Calculated properties

Formula & Space group & Case & Method & Principal ¹³C hyperfine value (smallest in size) [MHz] & Principal ¹³C hyperfine value (middle in size) [MHz] & Principal ¹³C hyperfine value (largest in size) [MHz] & Core-polarization part of the isotropic ¹³C hyperfine coupling [MHz] \\
\hline
4H-SiC & P63mc & Cl on C's site, 4H polytype, charge 0, spin 1/2, on the hexagonal site of C, about Cs symmetry, nucleus: C with 4 Si at 1.83 to 1.91 Å, 1.83 Å from the atom with the most spin, mean of 2 alike & HSE06 & 22.9 & 23.1 & 30.4 & -0.80 \\